{"compound": "tantalum", "space_group": "P42/mnm", "system": "solute Ru atoms", "method": "RPBE on r²SCAN geometries", "remark": "the same calculation in r2SCAN missed its lab check", "equilibrium activation energy of diffusion as an interstitial, from its most stable site [eV]": 4.18}
{"compound": "hafnium nitride", "space_group": "Fm-3m", "system": "solute Na atoms, rich limits set by the pure elements or spontaneous vacancies, ignoring other compounds", "method": "optB86b-vdW on r²SCAN geometries", "remark": "not checked against measurements", "equilibrium activation energy of diffusion as an interstitial, from its most stable site (Hf-rich) [eV]": 9.73, "equilibrium activation energy of diffusion as an interstitial, from its most stable site (N-rich) [eV]": 11.39}
{"compound": "cobalt disilicide", "space_group": "Fm-3m", "system": "solute Ti atoms, rich limits set by the pure elements or spontaneous vacancies, ignoring other compounds", "method": "DFT (r2SCAN)", "remark": "not checked against measurements", "equilibrium activation energy of diffusion as an interstitial, from its most stable site (Co-rich) [eV]": 3.24, "equilibrium activation energy of diffusion as an interstitial, from its most stable site (Si-rich) [eV]": 3.24}
{"compound": "tantalum nitride", "space_group": "P-6m2", "system": "solute Ag atoms, rich limits set by the pure elements or spontaneous vacancies, ignoring other compounds", "method": "PBEsol on r²SCAN geometries", "remark": "not checked against measurements; a lower, disordered structure isn't counted; this route is in doubt", "equilibrium activation energy of diffusion as an interstitial, from its most stable site (Ta-rich) [eV]": 10.88, "equilibrium activation energy of diffusion as an interstitial, from its most stable site (N-rich) [eV]": 13.55}
{"compound": "tungsten disilicide", "space_group": "I4/mmm", "system": "solute Cu atoms, rich limits set by the pure elements or spontaneous vacancies, ignoring other compounds", "method": "PBEsol on r²SCAN geometries", "remark": "not checked against measurements; may not be converged with the cell's size; this route is in doubt", "equilibrium activation energy of diffusion as an interstitial, from its most stable site (W-rich) [eV]": 6.06, "equilibrium activation energy of diffusion as an interstitial, from its most stable site (Si-rich) [eV]": 5.39}
{"compound": "niobium nitride", "space_group": "P-6m2", "system": "solute Cu atoms, rich limits set by the pure elements or spontaneous vacancies, ignoring other compounds", "method": "DFT (r2SCAN)", "remark": "not checked against measurements", "equilibrium activation energy of diffusion as an interstitial, from its most stable site (Nb-rich) [eV]": 6.97, "equilibrium activation energy of diffusion as an interstitial, from its most stable site (N-rich) [eV]": 9.63}
{"compound": "zirconium nitride", "space_group": "Fm-3m", "system": "solute Cu atoms, rich limits set by the pure elements or spontaneous vacancies, ignoring other compounds", "method": "DFT (r2SCAN)", "remark": "not checked against measurements", "equilibrium activation energy of diffusion as an interstitial, from its most stable site (Zr-rich) [eV]": 5.68, "equilibrium activation energy of diffusion as an interstitial, from its most stable site (N-rich) [eV]": 6.67}
{"compound": "MoC", "space_group": "P-6m2", "system": "dissolved Cu, rich limits set by the pure elements or spontaneous vacancies, ignoring other compounds", "method": "PBEsol on r²SCAN geometries", "remark": "not checked against measurements", "equilibrium activation energy of diffusion as an interstitial, from its most stable site (Mo-rich) [eV]": 4.24, "equilibrium activation energy of diffusion as an interstitial, from its most stable site (C-rich) [eV]": 4.69}
{"compound": "molybdenum mononitride", "space_group": "Pnma", "system": "solute Ti atoms, rich limits set by the pure elements or spontaneous vacancies, ignoring other compounds", "method": "RPBE on r²SCAN geometries", "remark": "not checked against measurements; the perfect host can distort, which makes this less sure; this route is in doubt", "equilibrium activation energy of diffusion as an interstitial, from its most stable site (Mo-rich) [eV]": 8.98, "equilibrium activation energy of diffusion as an interstitial, from its most stable site (N-rich) [eV]": 9.42}
{"compound": "titanium carbide", "space_group": "Fm-3m", "system": "solute Co atoms, rich limits set by the pure elements or spontaneous vacancies, ignoring other compounds", "method": "PBEsol on r²SCAN geometries", "remark": "not checked against measurements", "equilibrium activation energy of diffusion as an interstitial, from its most stable site (Ti-rich) [eV]": 3.44, "equilibrium activation energy of diffusion as an interstitial, from its most stable site (C-rich) [eV]": 4.11}
{"compound": "ditantalum nitride", "space_group": "P-31m", "system": "solute Si atoms, rich limits set by the pure elements or spontaneous vacancies, ignoring other compounds", "method": "DFT (r2SCAN)", "remark": "not checked against measurements", "equilibrium activation energy of diffusion as an interstitial, from its most stable site (Ta-rich) [eV]": 4.48, "equilibrium activation energy of diffusion as an interstitial, from its most stable site (N-rich) [eV]": 4.94}
{"compound": "WN", "space_group": "Pm-3m", "system": "dissolved Au, rich limits set by the pure elements or spontaneous vacancies, ignoring other compounds", "method": "DFT (r2SCAN)", "remark": "not checked against measurements", "equilibrium activation energy of diffusion as an interstitial, from its most stable site (W-rich) [eV]": 4.60, "equilibrium activation energy of diffusion as an interstitial, from its most stable site (N-rich) [eV]": 4.87}
{"compound": "diniobium nitride", "space_group": "P-31m", "system": "solute Ni atoms, rich limits set by the pure elements or spontaneous vacancies, ignoring other compounds", "method": "PBEsol on r²SCAN geometries", "remark": "not checked against measurements", "equilibrium activation energy of diffusion as an interstitial, from its most stable site (Nb-rich) [eV]": 2.24, "equilibrium activation energy of diffusion as an interstitial, from its most stable site (N-rich) [eV]": 3.83}
{"compound": "Ta4N5", "space_group": "I4/m", "system": "solute Si atoms, rich limits set by the pure elements or spontaneous vacancies, ignoring other compounds", "method": "RPBE on r²SCAN geometries", "remark": "not checked against measurements", "equilibrium activation energy of diffusion as an interstitial, from its most stable site (Ta-rich) [eV]": 4.51, "equilibrium activation energy of diffusion as an interstitial, from its most stable site (N-rich) [eV]": 6.27}
{"compound": "dititanium nitride", "space_group": "P42/mnm", "system": "solute Ru atoms, rich limits set by the pure elements or spontaneous vacancies, ignoring other compounds", "method": "optB86b-vdW on r²SCAN geometries", "remark": "not checked against measurements; a lower, disordered structure isn't counted; this route is in doubt", "equilibrium activation energy of diffusion as an interstitial, from its most stable site (Ti-rich) [eV]": 2.49, "equilibrium activation energy of diffusion as an interstitial, from its most stable site (N-rich) [eV]": 4.67}
{"compound": "zirconium diboride", "space_group": "P6/mmm", "system": "solute Mo atoms, rich limits set by the pure elements or spontaneous vacancies, ignoring other compounds", "method": "RPBE on r²SCAN geometries", "remark": "not checked against measurements; may not be converged with the cell's size; this route is in doubt", "equilibrium activation energy of diffusion as an interstitial, from its most stable site (Zr-rich) [eV]": 11.07, "equilibrium activation energy of diffusion as an interstitial, from its most stable site (B-rich) [eV]": 14.06}